Re1 S1 Ta1 [P4/nmm, #129] by r²SCAN → calculated density 12.64 g/cm³, cohesive energy E_c 6.62 eV/atom, density of states at the Fermi level 0.552 per eV per atom
sodium bismuth titanate [I4mm, #107] by r²SCAN → calculated density 5.57 g/cm³, cohesive energy E_c 5.62 eV/atom; vs expt.: Na0.5Bi0.5TiO3 (alloy, rhombohedral perovskite, R3c): density 6.01 g/cm³ (ceramic, X-ray density, powder XRD Rietveld)
B1 Mg1 Na1 O3 [C2/m, #12] by r2SCAN+rVV10 → calculated density 2.33 g/cm³, decomposition energy (negative if stable) 121 meV per atom, cohesive energy E_c 5.50 eV/atom
Cl12 Li4 Mn1 Zr2 [Cmmm, #65] by r2SCAN+rVV10 → calculated density 2.84 g/cm³, decomposition energy (negative if stable) 7 meV per atom, cohesive energy E_c 4.03 eV/atom
WCrCo2B2 [Pmn21] by r²SCAN → calculated density 10.76 g/cm³, decomposition energy (negative if stable) 44 meV per atom, cohesive energy E_c 5.83 eV/atom, density of states at the Fermi level 0.53 per eV per atom
O4 S2 Zn2 [I-42d, #122] by r²SCAN → calculated density 3.61 g/cm³, decomposition energy (negative if stable) 55 meV per atom, cohesive energy E_c 3.89 eV/atom
F4 K2 O1 Te1 [Cmcm, #63] by r²SCAN → calculated density 3.53 g/cm³, decomposition energy (negative if stable) 9 meV per atom, cohesive energy E_c 3.74 eV/atom
In3 Rh4 Sc1 [Im-3m, #229] by r²SCAN → calculated density 10.15 g/cm³, decomposition energy (negative if stable) 3 meV per atom, cohesive energy E_c 4.85 eV/atom, density of states at the Fermi level 0.44 per eV per atom
BaPtPH [P213] by r²SCAN → calculated density 8.29 g/cm³, cohesive energy E_c 4.26 eV/atom
H1 Nb1 S2 [P6_3/mmc, #194] by r2SCAN+D4 → calculated density 4.27 g/cm³, decomposition energy (negative if stable) -19 meV per atom
Ba1 Li4 N2 [Pmmm, #47] by r²SCAN → calculated density 3.07 g/cm³, decomposition energy (negative if stable) 19 meV per atom, cohesive energy E_c 3.03 eV/atom
Hf3 Ni1 Te2 Zr3 [P-62m, #189] by r²SCAN → calculated density 9.95 g/cm³, decomposition energy (negative if stable) -35 meV per atom, cohesive energy E_c 5.67 eV/atom, density of states at the Fermi level 0.44 per eV per atom
I4 In1 La1 [C2/m, #12] by r2SCAN+rVV10 → calculated density 4.63 g/cm³, decomposition energy (negative if stable) 82 meV per atom, cohesive energy E_c 3.39 eV/atom
Bi3 Pa2 Si1 Th3 [P6_3/mcm, #193] by r2SCAN+rVV10 → calculated density 12.01 g/cm³, cohesive energy E_c 5.63 eV/atom, density of states at the Fermi level 1.012 per eV per atom
calcium magnesium nitride [P-3m1, #164] by vdW-DF3-opt2 → calculated density 2.97 g/cm³
As2 Cd2 K1 [I4/mmm, #139] by r²SCAN → calculated density 5.37 g/cm³, decomposition energy (negative if stable) 70 meV per atom, cohesive energy E_c 2.10 eV/atom, density of states at the Fermi level 0.49 per eV per atom
Ca1 Fe1 N2 [I-42d, #122] by r²SCAN → calculated density 4.16 g/cm³, decomposition energy (negative if stable) 116 meV per atom, cohesive energy E_c 4.63 eV/atom, density of states at the Fermi level 0.31 per eV per atom
I1 La2 Ru2 [R-3m, #166] by r2SCAN+rVV10 → calculated density 7.07 g/cm³, decomposition energy (negative if stable) 1 meV per atom, cohesive energy E_c 5.35 eV/atom, density of states at the Fermi level 0.37 per eV per atom
C3 Mo2 Tb2 [C2/m, #12] by r²SCAN → calculated density 8.67 g/cm³, decomposition energy (negative if stable) -55 meV per atom, density of states at the Fermi level 0.22 per eV per atom
Sn2AsP [R3m] by rev-vdW-DF2 → calculated density 5.10 g/cm³, decomposition energy (negative if stable) 101 meV per atom, density of states at the Fermi level 0.09 per eV per atom
Br2 C2 Ir2 La3 [Immm, #71] by r2SCAN+rVV10 → calculated density 8.11 g/cm³, decomposition energy (negative if stable) 67 meV per atom, cohesive energy E_c 6.22 eV/atom, density of states at the Fermi level 0.35 per eV per atom
ScMgSn2 [P4/mmm] by r²SCAN → calculated density 5.61 g/cm³, decomposition energy (negative if stable) 62 meV per atom, cohesive energy E_c 3.45 eV/atom, density of states at the Fermi level 0.54 per eV per atom
Cs1 H4 Pt1 Rb3 [I4mm, #107] by r2SCAN+rVV10 → calculated density 4.30 g/cm³, decomposition energy (negative if stable) 48 meV per atom, cohesive energy E_c 2.40 eV/atom
Ag1 Hg1 P1 S4 [Pc, #7] by r²SCAN → calculated density 4.67 g/cm³, decomposition energy (negative if stable) 10 meV per atom, cohesive energy E_c 2.91 eV/atom
(C3H7N6)2Cl2·H2O [Cmc2_1, #36] by r2SCAN+D4 → calculated density 1.64 g/cm³, decomposition energy (negative if stable) 20 meV per atom
As1 In3 Se3 [R3m, #160] by r²SCAN → calculated density 5.34 g/cm³, decomposition energy (negative if stable) 1 meV per atom, cohesive energy E_c 3.13 eV/atom
S1 Se3 Si1 Sr2 [P2_1, #4] by r2SCAN+rVV10 → calculated density 4.22 g/cm³, decomposition energy (negative if stable) 5 meV per atom, cohesive energy E_c 4.52 eV/atom
MoN2H2 [R3m] by vdW-DF3-opt2 → calculated density 5.23 g/cm³
Heusler Co2MnSn by PBE → calculated density 9.02 g/cm³, cohesive energy E_c 4.36 eV/atom, density of states at the Fermi level 0.34 per eV per atom
B3 O8 Sc1 Si1 [Pna2_1, #33] by r²SCAN → calculated density 3.35 g/cm³, cohesive energy E_c 6.74 eV/atom
Ba2 Be1 O5 Ti1 [Imm2, #44] by r²SCAN → calculated density 5.75 g/cm³, decomposition energy (negative if stable) 119 meV per atom, cohesive energy E_c 6.07 eV/atom
Rb2NiF6 [Fm-3m] by r²SCAN → calculated density 3.84 g/cm³, decomposition energy (negative if stable) -119 meV per atom, cohesive energy E_c 3.77 eV/atom